DFT results

crystal	system	theory	remark	result
clean (110)-oriented GaP surface	reaction InCH3(g) → InCH3* (adsorption of a growth species), 1.25 nm² surface cell	r2SCAN+rVV10	its k-points omit Γ, so the gap may be too wide	vacuum-aligned HOMO energy of the slab before adsorption -5.79 eV; bottom of the unoccupied states of the slab before adsorption, relative to the vacuum level -3.92 eV; energy of the highest occupied slab level after adsorption, vacuum-referenced -5.40 eV; lowest unoccupied orbital energy of the slab–adsorbate system, relative to vacuum -3.57 eV
4H-SiC(0001) with a single hydrogen atom chemisorbed on each first-layer Si atom	etch step (*C)3Si• + BCl3(g) → (*C)3SiCl + BCl2(g) (the dangling bond taking Cl from BCl3), 0.98 nm² supercell	r2SCAN+rVV10	on the hexagonally stacked one of this polytype's two terraces	E_HOMO of the reacted slab (E_vac = 0, any gas product removed) -6.28 eV; lowest unoccupied orbital energy ε_LUMO of the slab relative to E_vac (post-step, any volatile product removed) -3.46 eV; change in perpendicular dipole moment per cell from the starting surface to the end of the step (positive towards the vacuum, any evolved gas removed) -0.08 e Å
H-covered 4H-SiC(000-1)	reaction Cl(g) + H* → HCl(g) (abstraction by a radical) at a surface C atom, 0.98 nm² cell	r2SCAN+rVV10	its k-points omit Γ, so the gap may be too wide	vacuum-aligned highest occupied eigenvalue of the initial slab -4.17 eV; E_LUMO − E_vac of the slab before reaction -0.93 eV; post-reaction HOMO level of the slab relative to E_vac (any gaseous by-product removed) -4.28 eV; lowest unoccupied orbital energy of the slab on the vacuum scale after the step, once any gaseous product has left -2.99 eV
monolayer MoSe2	etch step F2(g) → 2 F (together on 1 Se) (F2 breaking its F-F bond), 1.51 nm² supercell	r2SCAN+rVV10	its k-points omit Γ, so the gap may be too wide	pre-reaction highest occupied energy level of the slab with respect to vacuum -5.63 eV; vacuum-aligned LUMO level of the starting slab -3.97 eV
bare In0.5Ga0.5As(110)	etch step *AsH2 + *AsH → *As + AsH3(g) (AsH3 forming from AsH2 and a neighbouring AsH; once the site has reacted with 3 HCl), 1.46 nm² cell	r2SCAN+rVV10	its k-points omit Γ, so the gap may be too wide; the alloy is an ordered stand-in; the initial surface may have a lower form	pre-reaction highest occupied energy level of the slab with respect to vacuum -5.87 eV; vacuum-aligned LUMO level of the starting slab -4.53 eV
β-Si₃N₄(0001) with NH₂ at 6.0 × 10¹⁴ cm⁻² and NH at 6.0 × 10¹⁴ cm⁻²	reaction B-N-H* + AlMe3 → B-N-AlMe2* + CH4 (next cycle's ligand exchange; following N-H* + BCl3 → N-BCl2* + HCl and then N-BCl2* + NH3 → N-BCl(NH2)* + HCl and then N-BCl(NH2)* + NH3 → N-B(NH2)2* + HCl; the grafted B is bonded to one NH of the surface), 1.50 nm² surface cell	r2SCAN+rVV10	-	post-reaction HOMO level of the slab relative to E_vac (any gaseous by-product removed) -5.06 eV; lowest unoccupied orbital energy of the slab on the vacuum scale after the step, once any gaseous product has left -0.95 eV; net change over the step in the simulation cell's out-of-plane dipole (positive outwards, initial surface to final surface, any gas-phase product removed) -0.64 e Å
OH-covered a-InGaZnO₄ with 6.9 OH sites per nm²	reaction O-H* + O-TaCl4* → (O)2TaCl3* + HCl (later ligand exchange; following O-H* + TaCl5 → O-TaCl4* + HCl; the grafted Ta is bonded to one O and one OH of the surface), 1.16 nm² surface cell	r2SCAN+rVV10	one patch of a glass that a learned potential made	vacuum-aligned highest occupied eigenvalue of the initial slab -6.53 eV; E_LUMO − E_vac of the slab before reaction -4.72 eV; transition-state shift in the cell's outward dipole with respect to the surface before the reaction step -0.02 e Å
bare Cu₂O(111) slab	etch step *Cu + *OH + HBr(g) → *Cu-Br + H2O(g) (HBr turning OH into H2O; once the site has reacted with 1 HBr), 1.24 nm² supercell	r2SCAN+rVV10	the surface is metastable, as it has a lower form	pre-reaction highest occupied energy level of the slab with respect to vacuum -5.23 eV; vacuum-aligned LUMO level of the starting slab -4.40 eV; E_HOMO of the reacted slab (E_vac = 0, any gas product removed) -5.32 eV; lowest unoccupied orbital energy ε_LUMO of the slab relative to E_vac (post-step, any volatile product removed) -5.02 eV
bare InP(110) slab	etch step HCl(g) → Cl (on 1 In) + H (on 1 P) (HCl splitting its H-Cl bond, starting over In and P), 1.47 nm² supercell	r2SCAN+rVV10	its k-points omit Γ, so the gap may be too wide	pre-reaction highest occupied energy level of the slab with respect to vacuum -5.66 eV; vacuum-aligned LUMO level of the starting slab -3.80 eV
H-Ge(111) surface with each top Ge atom singly terminated	etch step (*Ge)Si(OH)3 + H2O(g) → *GeH + Si(OH)4(g) (H2O breaking the last Si-Ge back bond), 1.25 nm² supercell	r2SCAN+rVV10	its k-points omit Γ, so the gap may be too wide	pre-reaction highest occupied energy level of the slab with respect to vacuum -4.57 eV; vacuum-aligned LUMO level of the starting slab -3.09 eV; E_HOMO of the reacted slab (E_vac = 0, any gas product removed) -4.69 eV
Si(110), with one H on each top Si atom	etch step (*Si)(*SiH)2Si(CH3) + HCl(g) → (*Si)(*SiH)SiCl(CH3) + *SiH2 (HCl breaking the Si-Si chain bond), 1.25 nm² cell	r2SCAN+rVV10	its k-points omit Γ, so the gap may be too wide	pre-reaction highest occupied energy level of the slab with respect to vacuum -5.19 eV; vacuum-aligned LUMO level of the starting slab -3.11 eV
bare α-Al₂O₃(1-102) slab	etch step CH3F(g) → CH3 (on 1 O) + F (on 1 Al) (CH3F breaking its C-F bond), 1.22 nm² supercell	r2SCAN+rVV10	-	pre-reaction highest occupied energy level of the slab with respect to vacuum -6.57 eV; vacuum-aligned LUMO level of the starting slab -1.81 eV; difference in outward supercell dipole between the transition state and the starting surface (TS minus surface) 0.17 e Å
(2×1)-reconstructed Si₀.₅Ge₀.₅(100) surface with each dimer atom terminated by one hydrogen atom	etch step (*Si)Ge(OH)3 + H2O(g) + H2O(g) → *SiH + Ge(OH)4(g) + H2O(g) (H2O breaking the last Ge-Si back bond, with a second H2O as the proton's relay; once the site has reacted with 2 H2O), reacting Ge initially has nearest neighbors O at 1.78, 1.79 and 1.80 Å and Si at 2.39 Å and loses its bond to the one at 2.39 Å, 1.22 nm² cell	r2SCAN+rVV10	its k-points omit Γ, so the gap may be too wide; one random arrangement of the alloy	pre-reaction highest occupied energy level of the slab with respect to vacuum -5.00 eV; vacuum-aligned LUMO level of the starting slab -3.21 eV
α-cristobalite SiO₂(101) slab with 4.9 single Si–OH groups per square nanometer of surface	reaction Ge-O-H* + SiH3(NiPr2) → Ge-O-SiH3* + HNiPr2 (next cycle's ligand exchange; following O-H* + GeCl4 → O-GeCl3* + HCl and then O-GeCl3* + H2O → O-GeCl2(OH)* + HCl and then O-GeCl2(OH)* + H2O → O-GeCl(OH)2* + HCl and then O-GeCl(OH)2* + H2O → O-Ge(OH)3* + HCl; the grafted Ge is bonded to one O of the surface), 1.63 nm² surface cell	r2SCAN+rVV10	-	vacuum-aligned highest occupied eigenvalue of the initial slab -8.07 eV; E_LUMO − E_vac of the slab before reaction -1.61 eV; post-reaction HOMO level of the slab relative to E_vac (any gaseous by-product removed) -7.90 eV; lowest unoccupied orbital energy of the slab on the vacuum scale after the step, once any gaseous product has left -1.88 eV
bare GaSb(110) slab	etch step CH2F2(g) → CH2F (on 1 Sb) + F (on 1 Ga) (CH2F2 breaking its C-F bond), 1.58 nm² supercell	r2SCAN+rVV10	its k-points omit Γ, so the gap may be too wide	pre-reaction highest occupied energy level of the slab with respect to vacuum -5.12 eV; vacuum-aligned LUMO level of the starting slab -3.79 eV
hydroxylated hexagonal La2O3(0001), with 10.0 OH per nm²	etch step HBr(g) → Br (on 2 La) + H (on 1 OH) (HBr splitting its H-Br bond, starting over La and O), 1.20 nm² supercell	r2SCAN+rVV10	the surface has many forms, and lower ones may exist; the surface is metastable, as it has a lower form	pre-reaction highest occupied energy level of the slab with respect to vacuum -4.61 eV; vacuum-aligned LUMO level of the starting slab -0.85 eV; Δμz per cell (surface with adsorbed products − initial surface, z pointing out of the surface) -0.66 e Å